DFT results

Compound; Space group; Theory; Result
La3AgAl3Sn2; P-62m; DFT (r2SCAN); "plasma frequency 2.86 eV; root-mean-square Fermi velocity 4.32 ×10⁵ m/s; electrical resistivity times electron MFP 26.8 ×10⁻¹⁶ Ω m²; plasma frequency along the direction where it is lowest 2.39 eV; largest principal plasma frequency 3.07 eV; product of bulk resistivity and mean free path (ρ0λ) along the optimal axis 23.6 ×10⁻¹⁶ Ω m²"
Nb3TeI4Cl3; P3m1; r²SCAN+rVV10; "ratio of bulk to shear moduli (K/G) 1.68; longitudinal wave speed cL 2.90 km/s; S-wave velocity VS 1.67 km/s; mean sound speed 1.85 km/s; θ_Debye 179 K; theoretical minimum κL 0.36 W m⁻¹ K⁻¹"
L21 ScCu2Al; -; DFT (r2SCAN); "ε″ (interband, 3 eV) 8.3; ε″ (interband, 5 eV) 9.9"
YHBrCl; R3m; r²SCAN+rVV10; "mean Bader atomic volume of yttrium 13.6 Å³; mean Bader atomic volume of hydrogen 7.4 Å³; mean Bader atomic volume of bromine 33.0 Å³; mean Bader atomic volume of chlorine 29.2 Å³"